crystal; functional; equilibrium charge state at midgap [e]
Se substituting for W in an isolated 2H-WSe2 monolayer biaxially stretched by 2%; rev-vdW-DF2; 0.00